DFT results

Formula	Case	Functional	Remark	Result
bare, unpassivated (10-10) GaN	surface Ga atom (bonded to 4 N; 0.8 Å below the surface's top heavy atom; one of 6 alike)	r2SCAN ΔSCF on r2SCAN+rVV10 geometries	its lab check passed, but had no case like this; its calibration, in a metal, may not carry over	core-level Ga 2p3/2 binding energy (from the vacuum level, calibrated to one measured line) 1121.22 eV
Si(100)-(2×1), with one F on each dimer atom	Ga atom (in C2H6Ga; bonded to 2 C, and to Si of the surface) of reacted GaMe3 (split into C2H6Ga (on Si) and CH3 (on Si)), coverage 0.85 per nm²	HSE06 ΔSCF on r2SCAN+rVV10 geometries	its lab check passed, but had no case like this; its calibration, in a metal, may not carry over; other products may be lower	core-level Ga 2p3/2 binding energy (from the vacuum level of the adsorbate-free surface, calibrated to one measured line) 1122.86 eV
bare a-InGaZnO4 surface	surface Ga atom (bonded to 4 O; 2.5 Å below the surface's top heavy atom)	r2SCAN ΔSCF on r2SCAN+rVV10 geometries	its lab check passed, but had no case like this; one small patch, and a learned potential made the glass; its calibration, in a metal, may not carry over	core-level Ga 2p3/2 binding energy (from the vacuum level, calibrated to one measured line) 1122.68 eV